Computed values

According to r2SCAN+U, TlNiO3 (#14) has a calculated band gap of 0.30 eV.
According to r2SCAN meta-GGA, Zr3CP (#63) has an enthalpy of formation of -1.18 eV/atom.
At the r2SCAN+rVV10 level, NpSCl (#59) shows an energy above the ground-state hull of 69 meV per atom, a crystal binding energy relative to isolated atoms of 5.34 eV/atom, a ρ of 6.60 g/cm3 and a formation energy E_f calculated with spin–orbit coupling (SOC) of -2.164 eV/atom.
At the r2SCAN meta-GGA level, SrCu2Ag (#160) shows an ε2^inter(3 eV) of 5.7 and an ε2^inter(5 eV) of 2.8.
At the r2SCAN+U+rVV10 level, KSn2VCl8 (#2) shows an average Bader volume per K atom of 22.2 Å^3, an average Bader volume per Sn atom of 24.1 Å^3, an average Bader volume per V atom of 9.4 Å^3 and an average Bader volume per Cl atom of 29.9 Å^3.
According to r2SCAN+rVV10, K3Ce2DySe6 (#12) has a net magnetic moment excluding Dy 4f moments of 0.00 μB per formula unit.
According to r2SCAN meta-GGA, ScV2Ru3 (#123) has an average Bader volume per Sc atom of 9.7 Å^3, an average Bader volume per V atom of 9.4 Å^3 and an average Bader volume per Ru atom of 19.1 Å^3.
According to r2SCAN meta-GGA, tetragonal PbTiO3 (P4mm) has an average electron effective mass of 1.00 m_0.
According to r2SCAN meta-GGA, Mn2GaB2 (#65) has a reflectance at a wavelength of 450 nm of 43 %, a reflectance at a wavelength of 550 nm of 46 %, a reflectance at a wavelength of 633 nm of 45 % and a reflectance at a wavelength of 650 nm of 46 %.
At the r2SCAN+rVV10 level, CsGdCdTe3 (#63) shows a B/G of 1.53, a longitudinal speed of sound of 2.62 km/s, a transverse elastic wave velocity vt of 1.55 km/s, an average elastic wave velocity vm of 1.72 km/s, a Debye temperature TD of 153 K and a κ_min of 0.29 W m-1 K-1.
According to r2SCAN+rVV10, SrPt4Bi12 (Im-3) has an elastic tensor component C11 of 117 GPa, an elastic tensor component C12 of 55.2 GPa and an elastic tensor component C44 of 12.6 GPa.
At the r2SCAN meta-GGA level, La4Ir2Sn (#63) shows an average QTAIM charge of La of 1.35 e, an average QTAIM charge of Ir of -1.83 e and an average QTAIM charge of Sn of -1.71 e.
According to r2SCAN meta-GGA, CaYIr2Al (Imm2) has a DOS at EF of 0.51 per eV per atom.
At the r2SCAN shifted to the HSE06 gap level, CaCeY2N4 (#10) shows a calculated onset–gap separation (E_onset − E_gap) of 0.06 eV, a direct optical absorption onset E_onset at 10 μm⁻¹ of 2.00 eV, a direct-transition absorption coefficient α(589 nm) of 13 per μm and a limiting efficiency of a 0.5-micrometre-thick solar cell based on the direct absorption spectrum of 30.4 %.
According to r2SCAN meta-GGA, Ca8Rh2Ag (#8) has an elastic tensor component C11 of 56.6 GPa, an elastic tensor component C12 of 16.5 GPa, an elastic tensor component C13 of 16.0 GPa, an elastic tensor component C22 of 57.3 GPa, an elastic tensor component C23 of 18.7 GPa and an elastic tensor component C33 of 36.6 GPa.
According to r2SCAN + SOC, C8H4ClNO2 (#33) has a valence-band spin splitting of 1 meV and a spin-splitting energy ΔE (CB) of 0.00 meV.
According to r2SCAN meta-GGA, MgAgAl (#62) has an average QTAIM charge of Mg of 1.56 e, an average QTAIM charge of Ag of -2.16 e and an average QTAIM charge of Al of 0.60 e.
At the r2SCAN+rVV10 level, CuTa2S6 (C2/m) shows an unsigned quadrupole coupling constant (QCC) of Ta of 1233 MHz and a highest-frequency Ta NQR line of 257 MHz.
At the r2SCAN+rVV10 level, AgAuCl4 (C2/c) shows a density of states effective mass of holes of 1.9 m_0, a 300 K effective density of valence-band states NV of 6.4e+19 per cm³ and a valence-band separation Ev1 − Ev2 of 0.12 eV.
According to r2SCAN+rVV10, C4H10N4O2 (C2/c) has a N 2p electron count per atom (filled states) of 2.6 and an occupied N 2p band center relative to the valence band maximum of -5.06 eV.
According to r2SCAN meta-GGA, Ca4Ni2Zn3 (#12) has a partial DOS of Ca 3d states at EF per eV and Ca atom of 0.48, a partial DOS of Ni 3d states at EF per eV and Ni atom of 0.35 and a partial DOS of Zn 3d states at EF per eV and Zn atom of 0.008.
According to r2SCAN meta-GGA, Gd3Sc5O12 (Ia-3d) has a magnetic moment of 0.00 Bohr magnetons per atom.
According to HSE06 hybrid DFT, Cs2SrCuBr6 (#123) has a calculated minimum direct band gap of 0.71 eV.
According to r2SCAN+rVV10, La4PNSe2 (P2/m) has a G-modulus of 46.2 GPa, an elastic modulus (E) of 117 GPa, a Poisson ratio (ν) of 0.27, a ρ of 6.19 g/cm3, a bulk modulus of 85.0 GPa and a Ranganathan–Ostoja-Starzewski anisotropy index of 0.93.